Computed values

crystal, symmetry, case, method, result, experimental value
rock-salt TiN, Fm-3m, +2.4% uniaxial strain along [001], GGA-PBE, "resistivity–mean free path product in the basal plane 6.025 10⁻¹⁶ Ω m²; ρλ along the c-axis 6.206 10⁻¹⁶ Ω m²; strain energy per atom 8.787 meV atom⁻¹; σ (uniaxial, tension positive) 11.51 GPa", -
δ′-NbN, P63/mmc, +2.4% biaxial strain in the (0001) plane, GGA-PBEsol, resistivity–mean free path product in the basal plane 20.52 10⁻¹⁶ Ω m²; ρλ along the c-axis 13.86 10⁻¹⁶ Ω m²; strain energy per atom 26.55 meV atom⁻¹; mean in-plane stress (negative in compression) 16.14 GPa, -
RuIrCuAg, P4mm, -, GGA-PBEsol, "resistivity–mean free path product in the basal plane 8.192 10⁻¹⁶ Ω m²; ρλ along the c-axis 16.64 10⁻¹⁶ Ω m²; ν_VRH 0.289; speed of sound (longitudinal, polycrystalline) 5.063 km s⁻¹; vt (polycrystal) 2.759 km s⁻¹; ΘD (elastic) 381.0 K", -
rock-salt HfN, Fm-3m, +2% biaxial strain in the (001) plane, GGA-PBEsol, resistivity–mean free path product in the basal plane 6.827 10⁻¹⁶ Ω m²; ρλ along the c-axis 6.503 10⁻¹⁶ Ω m²; strain energy per atom 18.02 meV atom⁻¹; mean in-plane stress (negative in compression) 12.20 GPa, -
Hf2CN, R-3m, -, r²SCAN, resistivity–mean free path product in the basal plane 10.10 10⁻¹⁶ Ω m²; ρλ along the c-axis 10.74 10⁻¹⁶ Ω m², -
MoRu3, P-6m2, -, r²SCAN, resistivity–mean free path product in the basal plane 5.237 10⁻¹⁶ Ω m²; ρλ along the c-axis 6.434 10⁻¹⁶ Ω m², -
AuIn2, Fm-3m, "+3% biaxial strain in the (111) plane, other dimensions held", GGA-PBEsol, resistivity–mean free path product in the basal plane 11.89 10⁻¹⁶ Ω m²; ρλ along the c-axis 12.00 10⁻¹⁶ Ω m²; mean in-plane stress (negative in compression) 4.024 GPa, -
TaRuRhCu, P4mm, on the lattice of TaRuRhAl, GGA-PBEsol, resistivity–mean free path product in the basal plane 11.64 10⁻¹⁶ Ω m²; ρλ along the c-axis 26.20 10⁻¹⁶ Ω m², -
AlB2-type VB2, P6/mmm, at 10 GPa, r²SCAN, resistivity–mean free path product in the basal plane 7.745 10⁻¹⁶ Ω m²; ρλ along the c-axis 6.075 10⁻¹⁶ Ω m², -
Ag2O, P-3m1, on the lattice of Ti2O, GGA-PBEsol, resistivity–mean free path product in the basal plane 9.009 10⁻¹⁶ Ω m²; ρλ along the c-axis 8.757 10⁻¹⁶ Ω m², -
hexagonal WC, -, +3% biaxial strain in the (0001) plane, GGA-PBEsol, resistivity–mean free path product in the basal plane 20.00 10⁻¹⁶ Ω m²; ρλ along the c-axis 33.47 10⁻¹⁶ Ω m²; strain energy per atom 49.14 meV atom⁻¹; mean in-plane stress (negative in compression) 23.83 GPa, -
hcp Hf, P63/mmc, +1% biaxial strain in the (0001) plane, GGA-PBEsol, resistivity–mean free path product in the basal plane 14.27 10⁻¹⁶ Ω m²; ρλ along the c-axis 11.66 10⁻¹⁶ Ω m²; strain energy per atom 2.822 meV atom⁻¹; mean in-plane stress (negative in compression) 2.086 GPa, -
NbVN2, P-6m2, -, GGA-PBEsol, resistivity–mean free path product in the basal plane 44.63 10⁻¹⁶ Ω m²; ρλ along the c-axis 72.21 10⁻¹⁶ Ω m², -
CsCl-type MgLa, -, -2% uniaxial strain along [001], GGA-PBEsol, "resistivity–mean free path product in the basal plane 14.20 10⁻¹⁶ Ω m²; ρλ along the c-axis 14.08 10⁻¹⁶ Ω m²; strain energy per atom 0.772 meV atom⁻¹; σ (uniaxial, tension positive) -0.452 GPa", -
AlB2-type YB2, -, -2.4% biaxial strain in the (0001) plane, GGA-PBEsol, resistivity–mean free path product in the basal plane 9.028 10⁻¹⁶ Ω m²; ρλ along the c-axis 13.72 10⁻¹⁶ Ω m²; strain energy per atom 17.47 meV atom⁻¹; mean in-plane stress (negative in compression) -9.914 GPa, -
hexagonal close-packed Y, -, -, r²SCAN, "resistivity–mean free path product in the basal plane 16.44 10⁻¹⁶ Ω m²; ρλ along the c-axis 6.336 10⁻¹⁶ Ω m²; ν_VRH 0.246; speed of sound (longitudinal, polycrystalline) 4.086 km s⁻¹; vt (polycrystal) 2.371 km s⁻¹; ΘD (elastic) 243.1 K", "Poisson's ratio 0.24 (polycrystal, 298 K), longitudinal speed of sound 4.3 km/s, transverse speed of sound 2.52 km/s, Debye temperature 268 K (calorimetric, low-temperature specific heat)"
hexagonal close-packed Os, -, -0.8% biaxial strain in the (0001) plane, GGA-PBEsol, resistivity–mean free path product in the basal plane 6.235 10⁻¹⁶ Ω m²; ρλ along the c-axis 4.247 10⁻¹⁶ Ω m²; strain energy per atom 5.375 meV atom⁻¹; mean in-plane stress (negative in compression) -8.084 GPa, -
TaMoW2, P4/mmm, -, GGA-PBEsol, "resistivity–mean free path product in the basal plane 10.06 10⁻¹⁶ Ω m²; ρλ along the c-axis 9.634 10⁻¹⁶ Ω m²; ν_VRH 0.305; speed of sound (longitudinal, polycrystalline) 5.206 km s⁻¹; vt (polycrystal) 2.757 km s⁻¹; ΘD (elastic) 364.1 K", -
B2 ScAg, Pm-3m, "+3% uniaxial strain along [001], other dimensions held", GGA-PBEsol, "resistivity–mean free path product in the basal plane 10.72 10⁻¹⁶ Ω m²; ρλ along the c-axis 9.810 10⁻¹⁶ Ω m²; strain energy per atom 5.251 meV atom⁻¹; σ (uniaxial, tension positive) 2.980 GPa", -
HfTaCN, P3m1, -, GGA-PBEsol, resistivity–mean free path product in the basal plane 28.69 10⁻¹⁶ Ω m²; ρλ along the c-axis 11.70 10⁻¹⁶ Ω m², -
fcc Ir, Fm-3m, +1.5% biaxial strain in the (001) plane, LDA, resistivity–mean free path product in the basal plane 3.603 10⁻¹⁶ Ω m²; ρλ along the c-axis 3.823 10⁻¹⁶ Ω m²; strain energy per atom 12.77 meV atom⁻¹; mean in-plane stress (negative in compression) 9.784 GPa, -
alpha-Ti, P63/mmc, -1.2% biaxial strain in the (0001) plane, LDA, resistivity–mean free path product in the basal plane 12.94 10⁻¹⁶ Ω m²; ρλ along the c-axis 9.460 10⁻¹⁶ Ω m², -
γ-TiAl, P4/mmm, -, LDA, resistivity–mean free path product in the basal plane 7.761 10⁻¹⁶ Ω m²; ρλ along the c-axis 10.05 10⁻¹⁶ Ω m², -
AgAl3, I4/mmm, -, GGA-PBEsol, resistivity–mean free path product in the basal plane 6.477 10⁻¹⁶ Ω m²; ρλ along the c-axis 7.268 10⁻¹⁶ Ω m², -
Zr2CN, P-3m1, -, GGA-PBEsol, resistivity–mean free path product in the basal plane 21.66 10⁻¹⁶ Ω m²; ρλ along the c-axis 8.083 10⁻¹⁶ Ω m², -
1T-PdTe2, -, -1.2% biaxial strain in the (0001) plane, GGA-PBEsol, resistivity–mean free path product in the basal plane 12.57 10⁻¹⁶ Ω m²; ρλ along the c-axis 13.04 10⁻¹⁶ Ω m²; strain energy per atom 2.627 meV atom⁻¹; mean in-plane stress (negative in compression) -1.486 GPa, -
L12 ScAl3, -, +2.4% biaxial strain in the (111) plane, GGA-PBEsol, resistivity–mean free path product in the basal plane 12.80 10⁻¹⁶ Ω m²; ρλ along the c-axis 13.22 10⁻¹⁶ Ω m²; strain energy per atom 11.72 meV atom⁻¹; mean in-plane stress (negative in compression) 4.436 GPa, -
fluorite-type LaH2, -, -0.5% biaxial strain in the (001) plane, r²SCAN, resistivity–mean free path product in the basal plane 17.17 10⁻¹⁶ Ω m²; ρλ along the c-axis 17.47 10⁻¹⁶ Ω m²; strain energy per atom 0.222 meV atom⁻¹; mean in-plane stress (negative in compression) -0.466 GPa, -
Pd, Fm-3m, "+2.4% uniaxial strain along [001], other dimensions held", GGA-PBE, "resistivity–mean free path product in the basal plane 4.417 10⁻¹⁶ Ω m²; ρλ along the c-axis 4.379 10⁻¹⁶ Ω m²; strain energy per atom 5.988 meV atom⁻¹; σ (uniaxial, tension positive) 4.567 GPa", -
W4Nb, R-3m, -, GGA-PBEsol, "resistivity–mean free path product in the basal plane 9.198 10⁻¹⁶ Ω m²; ρλ along the c-axis 8.344 10⁻¹⁶ Ω m²; ν_VRH 0.300; speed of sound (longitudinal, polycrystalline) 5.255 km s⁻¹; vt (polycrystal) 2.810 km s⁻¹; ΘD (elastic) 370.9 K", -
AlIrAgCu, P3m1, on the lattice of RuIrAgCu, r²SCAN, resistivity–mean free path product in the basal plane 9.269 10⁻¹⁶ Ω m²; ρλ along the c-axis 10.65 10⁻¹⁶ Ω m², -
AgTiS2, P-3m1, -, r²SCAN, resistivity–mean free path product in the basal plane 10.54 10⁻¹⁶ Ω m²; ρλ along the c-axis 57.82 10⁻¹⁶ Ω m², -